Simulation summary

H-terminated Si(111) (one H per surface Si atom), etch step (*Si)3Si(NH2) + H2O(g) → (*Si)2Si(NH2)(OH) + *SiH (H2O breaking the Si-Si back bond), 1.15 nm² surface cell; RPBE//r2SCAN+rVV10 (remark: not checked against measurements); adsorption energy before reaction (negative if bound) -0.08 eV; reaction energy (from the separated reactants to the product) 0.61 eV